r2SCAN meta-GGA run on LaCo₂As₂ [I4/mmm, tetragonal] finished: E_form = -0.76 eV atom⁻¹
r2SCAN meta-GGA run on ThGa₃N [P4/nmm, tetragonal] finished: density = 7.61 g/cc, E_hull (compound itself excluded from the hull) = 29 meV per atom, E_coh per atom = 4.58 eV atom⁻¹, DOS at the Fermi level = 0.37 per eV per atom
HSE06+D3 run on TlCuS [P4/nmm, tetragonal] finished: calculated E_gap = 0.64 eV
r2SCAN+rVV10 run on BaBi₃ [Pm3̄m, cubic], (100) face finished: E_vac − EF = 4.10 eV